Mg–Zn pair (neutral atoms, isolated), lowest electronic state found, head-on collision, by centre-of-mass energy by scalar-relativistic PBE0 (remark: not checked against measurements) => distance of closest approach at 1000 eV 0.4457 angstrom, distance of closest approach at 3000 eV 0.2945 angstrom